DFT results

With DFT-LDA, we obtain for BaCaCdPAs (Cmc21) (remark: doubtful: it includes the strain energy of another functional's geometry) an E_f of -1.00 eV/atom.

Calculations on ZnBeSi2As4 (C2) with r²SCAN yield an average electron effective mass of 0.35 m₀.

With HSE, we obtain for Rh2MgSi(001) surface (Cmcm) (7.0 Å thick film) an electron work function of 3.81 eV.

Calculations on ZnNb4Ti4(100) surface (I4/mmm) (14.0 Å thick film) with DFT-LDA yield a density of states within about 0.2 eV of the Fermi energy of 1.296 states/eV per atom.

Calculations on substitutional C on the Zn site in spinel Ga2ZnO4 (sublattice concentration 1/4) with r²SCAN yield a substitution energy E_sub of 6.39 eV.

With vdW-DF-C09, we obtain for VW2GeSi5 (Fmm2) a calculated electronic band gap of 0.00 eV.

With GGA-PBEsol, we obtain for Al2CuAgTe4(100) surface (I-42m) (6.1 Å thick film) a surface energy per unit area of 0.73 J/m².

Calculations on Ga2SSeTe (Cm) with GGA-PBEsol yield a bulk elastic modulus of 30 GPa.

With PET-OMat-S (machine-learned potential), we obtain for NaBa3N (P63/mmc) an E_f of -0.29 eV/atom.

Calculations on CrPdO4(110) surface (I41md) (8.9 Å thick film) with PET-OMat-S (machine-learned potential) yield a surface energy per unit area of 1.11 J/m².

With r²SCAN+SOC, we obtain for ZrKSe2F(010) surface (P21/m) (7.7 Å thick film) a calculated electronic band gap of 2.31 eV.

With HSE, we obtain for a neutral Pd vacancy defect (11-fold site) in SnPd5Ge (P4/mmm) (28-atom cell, μi = μi(pure element)) (remark: doubtful: it includes the strain energy of another functional's geometry) a defect formation energy of 1.73 eV.